First-principles data

Compound; Symmetry; Method; Remark; Mixing energy relative to PbSi₄O₉ and PbGe₄O₉ in the P6̄c2 structure [meV per atom]
PbSiGe₃O₉; P6̄c2, no. 188; MACE-MPA-0 (machine-learned potential); doubtful: the cell and its end members may not have kept one structure; 35.60